DFT results

Task: estimate the DFT (r2SCAN) result for Nb3Al (triniobium aluminide) (Pm-3n) (on the lattice of Nb3Pb).
Answer: ⟨dNN⟩ 2.754 Å and average nearest-neighbor distance at the 12-coordinate Al site 2.991 Å

Task: estimate the DFT (PBEsol) result for Li4SrSe2Br2 (P4/mmm) (on the lattice of Li4SrSe2I2).
Answer: ⟨dNN⟩ 2.689 Å and average distance from the Br site to its first coordination shell 3.061 Å

Task: estimate the DFT (r2SCAN) result for V3WO8 (Cmmm) (on the lattice of Nb3WO8).
Answer: ⟨dNN⟩ 1.957 Å and average nearest-neighbor distance at the 6-coordinate V site 2.048 Å

Q: What does DFT (PBE) give for ordered Sn0.5Ge0.25Si0.25 (R3m) (+2.4% uniaxial strain along [11-20], other dimensions held)?
A: The ⟨dNN⟩ is 2.627 Å, the shortest Ge nearest-neighbour distance is 2.591 Å and the distance from Ge to its farthest first-shell neighbor is 2.697 Å.

Q: What does DFT (PBEsol) give for KTlCl2 (P-3m1) (on the lattice of KTlBr2)?
A: The ⟨dNN⟩ is 3.280 Å and the average nearest-neighbor distance at the 6-coordinate Cl site is 3.287 Å.

Task: estimate the DFT (PBEsol) result for TiO2 (titanium(IV) oxide) (P3_121) (+3.6% biaxial strain in the (0001) plane, other dimensions held).
Answer: ⟨dNN⟩ 1.839 Å, shortest Ti nearest-neighbour distance 1.839 Å and distance from Ti to its farthest first-shell neighbor 1.839 Å

Q: What does DFT (PBEsol) give for Y2CuS4 (I4/mmm) (on the lattice of La2CuS4)?
A: The ⟨dNN⟩ is 2.498 Å and the average nearest-neighbor distance at the 9-coordinate Y site is 3.062 Å.

Task: estimate the DFT (PBEsol) result for ZrSi3O8 (R3m) (on the lattice of GeSi3O8).
Answer: ⟨dNN⟩ 1.587 Å and average nearest-neighbor distance at the 4-coordinate Zr site 1.851 Å

Task: estimate the DFT (PBE) result for Ag2BrI (C2/m) (+3.6% shear strain between [010] and [100]).
Answer: ⟨dNN⟩ 2.880 Å, shortest I nearest-neighbour distance 2.909 Å and distance from I to its farthest first-shell neighbor 3.179 Å

Q: What does DFT (LDA) give for ordered Si0.5Ge0.25Sn0.25 (Cm) (-3.6% uniaxial strain along [100], other dimensions held)?
A: The ⟨dNN⟩ is 2.390 Å, the shortest Ge nearest-neighbour distance is 2.398 Å and the distance from Ge to its farthest first-shell neighbor is 2.579 Å.

Task: estimate the DFT (PBE) result for SnS2 (stannic sulfide) (I-42d) (+2.4% biaxial strain in the (001) plane, other dimensions held).
Answer: ⟨dNN⟩ 2.440 Å, shortest S nearest-neighbour distance 2.440 Å and distance from S to its farthest first-shell neighbor 2.440 Å

Task: estimate the DFT (PBE) result for ordered Hf0.5Ti0.5O2 (Pc) (+1% uniaxial strain along [100], other dimensions held).
Answer: ⟨dNN⟩ 1.930 Å, shortest O nearest-neighbour distance 1.847 Å and distance from O to its farthest first-shell neighbor 2.188 Å

Task: estimate the DFT (PBEsol) result for YAP (yttrium monoaluminate) (+2% uniaxial strain along [001], other dimensions held).
Answer: ⟨dNN⟩ 1.985 Å, shortest Y nearest-neighbour distance 2.262 Å and distance from Y to its farthest first-shell neighbor 2.598 Å

Q: What does DFT (PBE) give for TaAl3 (tantalum trialuminide) (I4/mmm) (on the lattice of NiAl3)?
A: The ⟨dNN⟩ is 2.715 Å and the average nearest-neighbor distance at the 12-coordinate Ta site is 2.722 Å.

Q: What does DFT (PBEsol) give for rhombohedral tetraaluminium tricarbide (R-3m) (+3% biaxial strain in the (0001) plane, other dimensions held)?
A: The ⟨dNN⟩ is 1.995 Å, the shortest C nearest-neighbour distance is 1.930 Å and the distance from C to its farthest first-shell neighbor is 2.222 Å.

Q: What does DFT (PBE) give for BAlSb2 (R3m) (+1% biaxial strain in the (0001) plane, other dimensions held)?
A: The ⟨dNN⟩ is 2.417 Å, the shortest Al nearest-neighbour distance is 2.599 Å and the distance from Al to its farthest first-shell neighbor is 2.705 Å.

Task: estimate the DFT (PBEsol) result for gamma-titanium monoaluminide (+2% uniaxial strain along [100], other dimensions held).
Answer: ⟨dNN⟩ 2.796 Å, shortest Al nearest-neighbour distance 2.796 Å and distance from Al to its farthest first-shell neighbor 2.852 Å

Task: estimate the DFT (PBEsol) result for In2Ga2SbBi3 (Pm) (-3.6% biaxial strain in the (001) plane, other dimensions held).
Answer: ⟨dNN⟩ 2.928 Å, shortest Ga nearest-neighbour distance 2.870 Å and distance from Ga to its farthest first-shell neighbor 2.967 Å

Task: estimate the DFT (PBEsol) result for ordered Cd0.5Zn0.5O (P3m1) (on the lattice of MgZnO2).
Answer: ⟨dNN⟩ 1.926 Å and average nearest-neighbor distance at the 4-coordinate Cd site 2.069 Å

Task: estimate the DFT (PBE) result for Ga2AlP2Sb (Cm) (on the lattice of Ga2AlAs2Sb).
Answer: ⟨dNN⟩ 2.496 Å and average nearest-neighbor distance at the 4-coordinate P site 2.483 Å

Task: estimate the DFT (PBEsol) result for Hf2Au (I4/mmm) (-2.25% uniaxial strain along [100], other dimensions held).
Answer: ⟨dNN⟩ 2.926 Å, shortest Au nearest-neighbour distance 2.926 Å and distance from Au to its farthest first-shell neighbor 3.214 Å

Q: What does DFT (PBE) give for Al2TaNbO8 (Cm) (-3% biaxial strain in the (001) plane, other dimensions held)?
A: The ⟨dNN⟩ is 1.823 Å, the shortest Al nearest-neighbour distance is 1.789 Å and the distance from Al to its farthest first-shell neighbor is 1.903 Å.

Task: estimate the DFT (LDA) result for rhombohedral divanadium trioxide (on the lattice of Cr2O3).
Answer: ⟨dNN⟩ 1.903 Å and average nearest-neighbor distance at the 6-coordinate V site 1.948 Å

Task: estimate the DFT (PBEsol) result for an ultrathin sheet of AsNbTe4.
Answer: ⟨dNN⟩ 2.718 Å, distance between the outermost atomic planes 3.678 Å, cell length a 3.569 Å, cell parameter along the b axis 6.859 Å and average distance from the Te site to its first coordination shell 2.777 Å

Q: What does DFT (PBE) give for L21 MnNi2In (on the lattice of MnCu2In)?
A: The ⟨dNN⟩ is 2.688 Å and the average nearest-neighbor distance at the 8-coordinate Ni site is 2.688 Å.

Task: estimate the DFT (PBEsol) result for EuPbSeTe (R3m) (+1.5% biaxial strain in the (0001) plane, other dimensions held).
Answer: ⟨dNN⟩ 3.106 Å, shortest Te nearest-neighbour distance 3.219 Å and distance from Te to its farthest first-shell neighbor 3.257 Å

Q: What does DFT (PBEsol) give for VMoN2 (P4/mmm) (on the lattice of TiMoN2)?
A: The ⟨dNN⟩ is 2.122 Å and the average nearest-neighbor distance at the 6-coordinate V site is 2.125 Å.

Q: What does DFT (PBEsol) give for MnFeNi2 (Pmmm) (+1.12% shear strain between [001] and [010])?
A: The ⟨dNN⟩ is 2.457 Å, the shortest Fe nearest-neighbour distance is 2.470 Å and the distance from Fe to its farthest first-shell neighbor is 2.489 Å.

Q: What does DFT (r2SCAN) give for Y2Pb2O7 (Fd-3m) (on the lattice of Sb2Pb2O7)?
A: The ⟨dNN⟩ is 2.280 Å and the average nearest-neighbor distance at the 6-coordinate Y site is 2.264 Å.

Task: estimate the DFT (PBEsol) result for Sc5In2N7 (I4/mmm) (-2.25% biaxial strain in the (001) plane, other dimensions held).
Answer: ⟨dNN⟩ 2.203 Å, shortest In nearest-neighbour distance 2.208 Å and distance from In to its farthest first-shell neighbor 2.345 Å

Q: What does DFT (PBEsol) give for Li2Si2O5 (LS2) (Ccc2) (+3% biaxial strain in the (001) plane, other dimensions held)?
A: The ⟨dNN⟩ is 1.707 Å, the shortest Si nearest-neighbour distance is 1.605 Å and the distance from Si to its farthest first-shell neighbor is 1.671 Å.

Task: estimate the DFT (PBE) result for SrAl2TiO6 (R32) (on the lattice of SrAl2ZrO6).
Answer: ⟨dNN⟩ 1.930 Å and average nearest-neighbor distance at the 3-coordinate Ti site 1.927 Å